Task: estimate the Eliashberg theory (on r2SCAN's linear response, with PBEsol's spin-orbit correction) result for ScGeTe3 in P21/m.
Answer: λ_ep⟨(ħω)²⟩ in r²SCAN, including any correction for spin–orbit coupling 70 meV² and logarithmic moment ω_log of the Eliashberg spectral function at the r2SCAN level, after any spin-orbit correction 8.0 meV

Task: estimate the r2SCAN+rVV10 result for the (0001) surface of TlGe2Te3 in P-31m.
Answer: surface energy γ 0.2 J m⁻²